When a surface Mo atom (bonded to H, 2 O and 10 Mo; 1.1 Å below the adsorbate-free surface's top heavy atom) beside reacted SiH3(NiPr2) (split into C6H16NSi (on O) and H (on Mo)) on O-covered Mo(110) (0.50 ML, threefold sites, 2×1) (coverage 0.89 per nm²) is calculated with RPBE ΔSCF on r²SCAN+rVV10 geometries (remark: its lab check passed, but had no case like this; other products may be lower), the binding energy of the Mo 3d5/2 photoemission line (zero at the Fermi level, calibrated using one measured line) is 228.14 eV and the molybdenum 3d5/2 core-electron binding energy shift (ΔCEBE) from the same level in the substrate is 0.24 eV.